Simulation summary

[hybrid DFT (HSE06)] Mo₂PdIr₅ [Amm2]: computed band gap = 0.00 eV
[DFT (LDA)] Ti3S2Se3Te [P3m1]: volume = 20.1 Å³/atom
[hybrid DFT (HSE06)] KY₂NbO₆ [C2/m], on the lattice of KLa2NbO6: computed band gap = 5.31 eV
[DFT (PBEsol)] Ca6TiS8 [Fm-3m] (remark: without LO-TO splitting): highest zone-center phonon = 290 cm-1
[DFT (PBEsol)] BaIrGe [P4/nmm], -1.5% biaxial strain in the (001) plane: lattice constant a = 4.118 Å, lattice constant c = 9.671 Å, density = 8.145 g/cm³, mean distance to the nearest neighbour = 2.730 Å, shortest distance from Ge to its first shell of neighbours = 2.457 Å, longest distance from Ge to its first shell of neighbours = 2.457 Å
[DFT (PBEsol)] YGaH₆ [R3̄m], +1% biaxial strain in the (0001) plane: volume = 8.3 Å³/atom
[SevenNet-0+D3(BJ) (machine-learned potential)] CS₁₄ [R3̄m], at 6 GPa: lowest optical phonon at the zone centre (negative if imaginary) = 16.30 cm⁻¹
[rVV10] LaCl₂I [R3̄m]: hole mass (harmonic mean over directions) = 1.379 m_e, shear modulus (Hill average) = 7.00 GPa, Young's modulus (Hill average) = 19.48 GPa, elastic constant C11 = 60.26 GPa, elastic constant C12 = 52.90 GPa